First-principles data

At the r²SCAN+rVV10 level, CuSn3O4 [P4mm, tetragonal] (biaxially strained by +3% in the (001) plane, cell otherwise fixed) shows a density of states within about 0.2 eV of the Fermi level of 0.228 states/eV per atom, an energy relative to the unstrained cell of 19.44 meV/atom and a mean in-plane stress, positive in tension of 6.260 GPa.
According to LDA (VWN), HfTi3N4 [C2/m] (+4.5% biaxial strain in the (001) plane) has a density of states within about 0.2 eV of the Fermi level of 0.473 states/eV per atom.
At the AM05 level, dihafnium sulfide [P63/mmc, hexagonal] shows a density of states within about 0.2 eV of the Fermi level of 0.413 states/eV per atom.
According to r²SCAN, ordered InP0.5Sb0.5 [R3m, rhombohedral] (pressurized to 8 GPa) has a density of states within about 0.2 eV of the Fermi level of 0.017 states/eV per atom.
According to PBEsol, VNbO4 [Cmmm, orthorhombic] has a density of states within about 0.2 eV of the Fermi level of 0.564 states/eV per atom, a spin polarisation near the Fermi level of 82.67 % and a largest spin moment on one atom of 1.486 μB.
At the PBEsol level, WSnSSe3 [P3m1] shows a density of states within about 0.2 eV of the Fermi level of 0.361 states/eV per atom.
According to LDA, NbMoS2Se2 [P3m1] (-2.4% biaxial strain in the (0001) plane) has a density of states within about 0.2 eV of the Fermi level of 0.463 states/eV per atom.
According to rSCAN, TaSi2C3 [Imm2, orthorhombic] has a density of states within about 0.2 eV of the Fermi level of 0.347 states/eV per atom.
According to PBEsol, MnAu3B2C2 [P-6m2, hexagonal] has a density of states within about 0.2 eV of the Fermi level of 0.496 states/eV per atom.
According to revPBE, TiCoNiSi3 [R3m, rhombohedral] (+1% biaxial strain parallel to (0001)) has a density of states within about 0.2 eV of the Fermi level of 0.459 states/eV per atom.
At the r²SCAN level, Li2LaIn [Fm-3m, cubic] (constrained to the Li2MgIn lattice) shows a density of states within about 0.2 eV of the Fermi level of 0.189 states/eV per atom and a mean Fermi velocity of 3.924 10⁵ m/s.
At the rSCAN level, ordered Zr0.5Ti0.5N [P-6m2, hexagonal] shows a density of states within about 0.2 eV of the Fermi level of 0.276 states/eV per atom and a mean Fermi velocity of 4.177 10⁵ m/s.
According to r²SCAN+rVV10, SiC [P-6m2] has a density of states within about 0.2 eV of the Fermi level of 0.263 states/eV per atom and a mean Fermi velocity of 11.40 10⁵ m/s.
At the PBEsol level, tungsten dioxide [P42/mnm, tetragonal] (constrained to the ZrO2 lattice) shows a density of states within about 0.2 eV of the Fermi level of 0.875 states/eV per atom.
According to PBE+D3(BJ), PbCdSe2 [P-6m2, hexagonal] (remark: doubtful) has a density of states within about 0.2 eV of the Fermi level of 0.039 states/eV per atom.
At the PBE level, ZrWN2 [P-3m1] shows a density of states within about 0.2 eV of the Fermi level of 0.302 states/eV per atom.
At the r²SCAN+rVV10 level, CdI2-type platinum diselenide (under +0.75% shear between [1-100] and [0001]) shows a density of states within about 0.2 eV of the Fermi level of 0.198 states/eV per atom.
At the WC level, Re3Fe3Pt2 [Amm2, orthorhombic] shows a density of states within about 0.2 eV of the Fermi level of 0.849 states/eV per atom, a spin polarisation near the Fermi level of 32.30 % and a largest spin moment on one atom of 1.827 μB.
According to revPBE, InVP2Br2 [P-6m2] has a density of states within about 0.2 eV of the Fermi level of 0.583 states/eV per atom.
According to RPBE, VCuNi [Imm2, orthorhombic] has a density of states within about 0.2 eV of the Fermi level of 0.729 states/eV per atom and a mean Fermi velocity of 3.309 10⁵ m/s.
At the PBEsol level, B2NAs [R3m, rhombohedral] (constrained to the B2NP lattice) shows a density of states within about 0.2 eV of the Fermi level of 0.083 states/eV per atom.
According to PBEsol, PtCu2 [I4/mmm] has a density of states within about 0.2 eV of the Fermi level of 0.363 states/eV per atom, a mean Fermi velocity of 7.979 10⁵ m/s, a Drude plasma energy (mean over directions) of 7.090 eV, a Drude plasma energy (in the basal plane) of 7.331 eV, a Drude plasma energy (along c) of 6.583 eV and a resistivity times mean free path, ρλ (mean over directions) of 8.059 10⁻¹⁶ Ω m².
At the PBE level, W [Im-3m] shows a density of states within about 0.2 eV of the Fermi level of 0.449 states/eV per atom and a mean Fermi velocity of 7.864 10⁵ m/s.
At the AM05 level, B2 MgTl [Pm-3m] shows a density of states within about 0.2 eV of the Fermi level of 0.382 states/eV per atom and a mean Fermi velocity of 13.03 10⁵ m/s.